Ti2Si (space group I4/mcm), same cell size and shape as V2Si by r²SCAN -> density of states within about 0.2 eV of the Fermi energy 0.420 states/eV per atom
NiAs-type IrSn (space group P6_3/mmc), (11-20) plane strained biaxially by +1.5%, remaining dimensions unchanged by BEEF-vdW -> density of states within about 0.2 eV of the Fermi energy 0.422 states/eV per atom, Fermi-surface average of vF 7.180 10⁵ m/s, elastic strain energy 8.949 meV atom⁻¹, half-trace of the in-plane stress tensor (compression negative) 4.574 GPa
TaW2Pt (space group Fm-3m) by HSE06 -> density of states within about 0.2 eV of the Fermi energy 0.812 states/eV per atom, Fermi-surface average of vF 3.836 10⁵ m/s
ZnSiSe (space group P3m1), on the lattice of ZnGeSe by r²SCAN -> density of states within about 0.2 eV of the Fermi energy 0.313 states/eV per atom, Fermi-surface average of vF 8.042 10⁵ m/s
palladium monogermanide (space group F-43m) by LAK -> density of states within about 0.2 eV of the Fermi energy 0.449 states/eV per atom, Fermi-surface average of vF 9.518 10⁵ m/s
Hf3Pd2Al3 (space group P-62m), same cell size and shape as Hf3Pd2In3 by r²SCAN -> density of states within about 0.2 eV of the Fermi energy 0.580 states/eV per atom
Cu4Al3 (space group R3) by r²SCAN -> density of states within about 0.2 eV of the Fermi energy 0.239 states/eV per atom, energy relative to the Immm phase 33.03 meV atom⁻¹
HfTaS2Se2 (space group C2/m), (100) in-plane biaxial strain of -0.75% by r2SCAN+D3(BJ) -> density of states within about 0.2 eV of the Fermi energy 0.338 states/eV per atom, elastic strain energy 1.469 meV atom⁻¹, half-trace of the in-plane stress tensor (compression negative) -1.370 GPa
SmB5C (space group P4mm), -0.5% biaxial strain in the (001) plane by PBEsol -> density of states within about 0.2 eV of the Fermi energy 1.385 states/eV per atom, spin polarisation near the Fermi level 91.36 %, maximum local spin moment 5.498 μB, elastic strain energy 0.774 meV atom⁻¹, half-trace of the in-plane stress tensor (compression negative) -2.495 GPa
La3Se2S (space group Immm) by r²SCAN -> density of states within about 0.2 eV of the Fermi energy 0.583 states/eV per atom
L12 SnNi3 by OFR2 -> density of states within about 0.2 eV of the Fermi energy 0.685 states/eV per atom, Fermi-surface average of vF 1.477 10⁵ m/s
La4Rh2Cu3Au (space group Cm), +1% biaxial strain in the (001) plane by r²SCAN -> density of states within about 0.2 eV of the Fermi energy 0.579 states/eV per atom
W2Ru5Ir (space group Amm2) by optB88-vdW -> density of states within about 0.2 eV of the Fermi energy 0.889 states/eV per atom
CaIrO3 (space group P6322), +1% biaxial strain in the (0001) plane by PBEsol -> density of states within about 0.2 eV of the Fermi energy 0.550 states/eV per atom, elastic strain energy 1.540 meV atom⁻¹, half-trace of the in-plane stress tensor (compression negative) 1.806 GPa
GaB2NSb2 (space group P3m1) by SOGGA -> density of states within about 0.2 eV of the Fermi energy 0.088 states/eV per atom
Y5Cu4Al (space group P4/mmm) by r2SCAN+SOC -> density of states within about 0.2 eV of the Fermi energy 0.584 states/eV per atom